Calculated properties

Ni3Ge2 (0001) (R-3m), thickness t = 18.3 Å / DFT-LDA / work function: 4.8 eV
ZrGe (Pnma), Ta substituting for Zr, 1 in 16 / r2SCAN meta-GGA (remark: doubtful: the average over energy may be far from the value at the Fermi level itself, and can even change the other way) / density of states within about 0.4 eV of the Fermi energy: 0.306 states/eV per atom
ZrNiSi (P4/nmm) / PET-OMat-S (machine-learned potential) / cell volume per atom: 15 Å3/atom
Nb3WMo2 (Imma) / DFT (PBEsol) (remark: without LO-TO splitting) / highest Γ-point phonon frequency: 256 cm⁻¹
WPt3 (10-10) (P63/mmc), thickness t = 9.5 Å / r2SCAN meta-GGA / density of states within about 0.2 eV of the Fermi energy: 0.655 states/eV per atom
Al3PAs2 (100) (C2), thickness t = 11.9 Å / r2SCAN meta-GGA / EA: 4.3 eV
TeSe2O6 (P21/c) / mBEEF / threshold energy for strong absorption (10 per micrometer): 2.635 eV / optical reflectivity at a wavelength of 589 nm: 19.93 % / refractive index n (λ = 589 nm): 2.613 / k at 589 nm: 0.002 / refractive index n (λ = 193 nm): 1.881 / k at 193 nm: 1.061
HfZrZn4 (F-43m) / OFR2 / density of states within about 0.4 eV of the Fermi energy: 0.955 states/eV per atom
MgLaIr2Ge2 (10-10) (P-3m1), thickness t = 11.2 Å / HSE06 hybrid DFT (remark: doubtful) / density of states within about 0.2 eV of the Fermi energy: 0.462 states/eV per atom
marcasite-type RuN2 (100), thickness t = 8.1 Å / HSEsol+SOC / density of states within about 0.2 eV of the Fermi energy: 0.288 states/eV per atom
Ru2CoAl3 (P4/mmm), V_Al⁰ (8-fold site), simulation box of 24 atoms / DFT (PBEsol) / density of states within about 0.4 eV of the Fermi energy: 0.859 states/eV per atom
CsLiSeO4 (110) (F-43m), thickness t = 5.8 Å / r2SCAN meta-GGA / computed E_g^dir: 4.990 eV
KRuO3 (010) (P21/c), thickness t = 8.2 Å / WC (remark: doubtful: it includes the strain energy of another functional's geometry) / E_surf: 0.5 J/m2
Ta3Mo (Immm) / HSE06 hybrid DFT / density of states within about 0.2 eV of the Fermi energy: 0.741 states/eV per atom / mean carrier speed at the Fermi energy: 5.540 10⁵ m/s
Ba2InGaO5 (Ima2) / DFT (PBEsol) / cell length a: 15.45 Å / b lattice parameter: 6.116 Å / lattice constant c: 5.912 Å
Pt10GeSi4 (C2/m) / r2SCAN meta-GGA / cell volume per atom: 16 Å3/atom
Ca2Pd3 (P4/mbm) / r²SCAN+SOC (remark: doubtful) / density of states within about 0.2 eV of the Fermi energy: 0.321 states/eV per atom
Cu2ZnSnS4 (I-42m), W_Sn, 1/5 substitution / HSE06 hybrid DFT / substitutional energy: 1.3 eV
La4Br5Cl (C2/m), (010) surface, 6.0 Å film / r2SCAN meta-GGA / density of states within about 0.2 eV of the Fermi energy: 0.646 states/eV per atom
Ru2Co2CuAl5 (P4/mmm) / r2SCAN meta-GGA / cell length a: 2.959 Å / lattice constant c: 14.24 Å / density: 6.903 g cm⁻³ / nearest-neighbor distance averaged over all atoms: 2.512 Å / minimum atomic pair distance r_min: 2.497 Å
hexagonal ZrO, Pt_Zr (3-fold site), doped with 5.56% platinum / TASK / density of states within about 0.4 eV of the Fermi energy: 0.118 states/eV per atom
TiNi2ZnAl4 (I4/mmm), Ta_Ti, 1/4 substitution / HSE06 hybrid DFT (remark: doubtful: it includes the strain energy of another functional's geometry) / substitutional energy: 0.1 eV
NbW2S5Te, V_W⁰ (next to 4 S and 2 Te) in a sheet, simulation box of 27 atoms / HISS+SOC / density of states within about 0.4 eV of the Fermi energy: 0.242 states/eV per atom
Y3RhAl3Sn2 (P31m) / r2SCAN meta-GGA / density of states within about 0.4 eV of the Fermi energy: 0.326 states/eV per atom